crystal, space group, case, theory, bulk modulus [GPa]
ordered AlP0.625Sb0.375, #38, -, r2SCAN, 74
Co2 Ru1 Si4 W2, #156, -, r2SCAN, 216
AuInGeS4, I-4, -, PET-OMAD-S+D3(BJ) (machine-learned potential), 42
Lu4AuCu2Ga, R-3m, on the lattice of Sc4AuCu2Ga, MACE-MPA-0 (machine-learned potential), 132